We ran PET-OMAD-S (machine-learned potential) on Ga4AlAs2Sb3 (space group Imm2) (-1% biaxial strain in the (100) plane) and found that its volume is 25.8 Å³ per atom.